| crystal | space group | system | functional | remark | smallest-magnitude principal component of the carbon-13 HFC tensor [MHz] | intermediate-magnitude principal value of the ¹³C hyperfine tensor [MHz] | largest-magnitude principal component of the carbon-13 HFC tensor [MHz] | part of the ¹³C hyperfine constant a_iso due to core-electron spin polarization [MHz] |
|---|---|---|---|---|---|---|---|---|
| C | Fd-3m | Nb on C's site, charge 0, spin 1/2, about D2d symmetry, nucleus: C with 4 C at 1.52 to 1.55 Å, 3.95 Å from the atom with the most spin, mean of 8 alike | HSE | - | 1.68 | 1.74 | 3.28 | -0.26 |
| 4H-SiC | P63mc | ruthenium-for-silicon substitution (Ru_Si), 4H polytype, charge +1, spin 1/2, on the hexagonal site of Si, about C1 symmetry, nucleus: C with 3 Si at 1.90 to 1.91 Å and 1 Ru at 1.95 Å, 1.95 Å from the atom with the most spin, mean of 3 alike | HSE | sensitive to the k-mesh | -3.20 | -13.8 | -15.4 | -1.15 |
| orthorhombic HfO2 | Pca21 | carbon-for-oxygen substitution neighboring a carbon-for-oxygen substitution (C_O–C_O), charge +1, spin 1/2, on the O site with 4 Hf at a mean 2.18 Å and the O site with 4 Hf at a mean 2.18 Å, about C1 symmetry, nucleus: C with 1 C at 1.31 Å and 4 Hf at 2.26 to 2.86 Å, part of the defect, 1.31 Å from the atom with the most spin | HSE | the electron may be partly the host's own | -29.1 | -32.4 | 37.1 | -23.1 |
| corundum (Al2O3) | - | carbon-for-aluminum substitution neighboring a carbon-for-aluminum substitution (C_Al–C_Al), charge +3, spin 1/2, about C1 symmetry, nucleus: C with 3 O at 1.27 to 1.31 Å, part of the defect, 4.17 Å from the atom with the most spin | HSE | - | -0.24 | -0.29 | 0.41 | 0.01 |
| monoclinic Ga2O3 | - | titanium-for-gallium substitution neighboring a carbon-for-oxygen substitution (Ti_Ga–C_O), charge 0, spin 1/2, on the Ga site with 6 O at a mean 2.00 Å and the O site with 3 Ga at a mean 1.87 Å, about Cs symmetry, nucleus: C with 2 Ga at 1.89 Å and 1 Ti at 1.91 Å, part of the defect and with the most spin | HSE | this charge is never the stable one | 4.40 | 7.91 | 179 | -67.7 |